Computed values

| Crystal | Symmetry | System | Functional | Remark | Defect formation energy [eV] |
|---|---|---|---|---|---|
| CuPt3Y2Ge4 | P-4m2, No. 115 | neutral Ge vacancy defect (Vac_Ge) (site 1 of 3), 30-atom cell, chemical potentials of the pure elements | DFT-HSE06 | doubtful: it includes the strain energy of another functional's geometry | 1.04 |
| NbHfO4 | P-421m, No. 113 | neutral Nb vacancy defect (Vac_Nb), 24-atom cell, chemical potentials of the pure elements | r²SCAN+D3(BJ) | doubtful: it includes the strain energy of another functional's geometry | 4.53 |
| NiFe5B6 | Amm2, No. 38 | neutral Fe vacancy defect (Vac_Fe) (site 1 of 3), 36-atom cell, chemical potentials of the pure elements | DFT-PBEsol | - | 1.91 |
| Ta2W2MoSi10 | Fmm2 | neutral Si vacancy (next to 3 Mo, 5 Si, 1 Ta and 1 W), 45-atom cell, from the pure elements | DFT-r2SCAN | - | 2.74 |
| Sn3RhIr2Mg3 | P-62m, No. 189 | neutral Sn vacancy defect (Vac_Sn), 27-atom cell, chemical potentials of the pure elements | DFT-r2SCAN | doubtful | 2.05 |
| TiNiSi-type NiMnGe | - | neutral Mn vacancy defect (Vac_Mn), 24-atom cell, chemical potentials of the pure elements | r²SCAN+rVV10 | doubtful: it includes the strain energy of another functional's geometry | 1.53 |
| InBiZnS4 | Imma, No. 74 | neutral In vacancy defect (Vac_In), 28-atom cell, chemical potentials of the pure elements | PET-OMat-S (machine-learned potential) | - | 3.99 |
| Mo3V4 | R-3m, No. 166 | neutral vanadium vacancy defect (Va_V) (site 1 of 2), V-rich environment, 28 atoms per supercell | DFT-r2SCAN | - | 3.45 |
| InCu2Ca5 | Fmmm, No. 69 | neutral In vacancy defect (Vac_In), 32-atom cell, chemical potentials of the pure elements | DFT (LDA) | doubtful: it includes the strain energy of another functional's geometry | 1.92 |
| MoMg3O6 | R3, No. 146 | neutral Mo vacancy defect (Vac_Mo), 70-atom cell, chemical potentials of the pure elements | DFT-HSE06 | doubtful: it includes the strain energy of another functional's geometry | 15.58 |
| Ti2ZrN3 | I4/mmm, No. 139 | neutral Zr vacancy defect (Vac_Zr), 30-atom cell, chemical potentials of the pure elements | vdW-DF2 | doubtful: it includes the strain energy of another functional's geometry | 1.59 |
| InNiRbCl6 | P312, No. 149 | neutral In interstitial (In_i), 27-atom cell, chemical potentials of the pure elements | SCAN+rVV10 | doubtful: it includes the strain energy of another functional's geometry | 1.17 |